Calculated properties

Within DD-RSH-CAM, Sc on Ti's site in tetragonal BaTiO3 [P4mm] (remark: the perfect host is probably unstable at 0 K; this charge state isn't settled) is found to have a distance from the Sc atom to its nearest neighbour, O (charge +1) of 2.01 Å, a displacement of the Sc atom from the lattice site (charge +1) of 0.08 Å, a distance from the Sc atom to its nearest neighbour, O (charge 0) of 2.05 Å, a displacement of the Sc atom from the lattice site (charge 0) of 0.06 Å, a distance from the Sc atom to its nearest neighbour, O (charge -1) of 2.04 Å and a displacement of the Sc atom from the lattice site (charge -1) of 0.07 Å.